La-Pd-In compound La₂Pd₄In₅ (space group Fmmm) / r²SCAN / field gradient Vzz (La): 11.7 ×10²¹ V/m² / field gradient's asymmetry (La): 0.27 / quadrupole coupling size (La): 58.3 MHz / highest NQR line (La): 12.4 MHz / field gradient Vzz (Pd): -3.60 ×10²¹ V/m² / field gradient's asymmetry (Pd): 0.41
strontium vanadium oxide (SrVO₃) (space group P-1) / r2SCAN+U / elastic constant (C45): -5.8 GPa / elastic constant (C46): 5.4 GPa / elastic constant (C56): -7.0 GPa